Crystal  Symmetry  Theory  Rhodium 4d density of states at the Fermi energy per eV per rhodium atom  Indium 5s density of states at the Fermi energy per eV per indium atom  Indium 5p density of states at the Fermi energy per eV per indium atom
tetragonal In1 Mg4 Rh5  No. 123  DFT-r2SCAN  0.54  0.029  0.25